Computed values

## 4H-SiC, substitutional platinum impurity at the silicon site ($\mathrm{Pt_{Si}}$), 4H, hex. Si site, net charge +2, 1E+20 defects/cc, excl. free-carrier scattering
r2SCAN + T-matrix and Boltzmann transport results
remark: this method missed its lab check on dopants that give free carriers
mean phonon-defect scattering rate from the mass change alone (2 THz): 4.2 ns⁻¹
mean phonon-defect scattering rate from the mass change alone (3 THz): 54 ns⁻¹
mean phonon-defect scattering rate from the mass change alone (4 THz): 760 ns⁻¹
mean phonon-defect scattering rate from the mass change alone (6 THz): 130 ns⁻¹
mean phonon-defect scattering rate from the mass change alone (8 THz): 62 ns⁻¹
mean phonon-defect scattering rate from the mass change alone (12 THz): 68 ns⁻¹

## alpha-Ga$_{2}$O$_{3}$, substitutional arsenic impurity at the oxygen site ($\mathrm{As_{O}}$), q = -1, defect density 1×10²⁰ cm⁻³, without phonon-carrier scattering
HSE06 (partly with r2SCAN force constants) + T-matrix and Boltzmann transport results
remark: the same calculation in r2SCAN missed its lab check on dopants that give free carriers
mean phonon-defect scattering rate from the mass change alone (1.5 THz): 0.18 ns⁻¹
mean phonon-defect scattering rate from the mass change alone (2 THz): 0.62 ns⁻¹
mean phonon-defect scattering rate from the mass change alone (3 THz): 4.1 ns⁻¹
mean phonon-defect scattering rate from the mass change alone (4 THz): 9.6 ns⁻¹
mean phonon-defect scattering rate from the mass change alone (6 THz): 16 ns⁻¹
mean phonon-defect scattering rate from the mass change alone (8 THz): 18 ns⁻¹

## ZnO, substitutional gold impurity at the zinc site ($\mathrm{Au_{Zn}}$), 1×10²⁰ cm⁻³ defects in the -1 charge state, Au displaced from the lattice site on relaxation, without phonon–carrier scattering
PBEsol (partly with r2SCAN force constants) + T-matrix and Boltzmann transport results
remark: the same calculation in r2SCAN missed its lab check on dopants that give free carriers
mean phonon-defect scattering rate from the mass change alone (1.5 THz): 12 ns⁻¹
mean phonon-defect scattering rate from the mass change alone (2 THz): 97 ns⁻¹
mean phonon-defect scattering rate from the mass change alone (3 THz): 28 ns⁻¹
mean phonon-defect scattering rate from the mass change alone (4 THz): 23 ns⁻¹